Computed values

crystal & space group & case & theory & remark & ⁸⁹Y isotropic hyperfine coupling constant [MHz] & anisotropic ⁸⁹Y hyperfine parameter b (A∥ = a + 2b) [MHz] \\
\hline
cubic Y$_{2}$O$_{3}$ & No. 206 & nearest-neighbor Al$_\text{Y}$–Al$_\text{Y}$ pair, charge +1, spin 1/2, on the Y site with 6 O at a mean 2.28 Å and the Y site with 6 O at a mean 2.28 Å, about C1 symmetry, nucleus: Y with 6 O at 2.21 to 2.50 Å, 2.5 Å from the atom with the most spin, mean of 2 alike & DD-PBE0 on HSE06 geometries & a lower, rearranged state exists; the isotropic part lacks core polarization & 4.61 & 0.20 \\
wurtzite AlN & No. 186 & nearest-neighbor N$_\text{i}$–Y$_\text{Al}$ pair, charge 0, spin 1/2, about Cs symmetry, nucleus: Y with 6 N at 2.16 to 2.86 Å, part of the defect, 2.28 Å from the atom with the most spin & DFT-HSE06 & the isotropic part lacks core polarization & 8.97 & -6.55 \\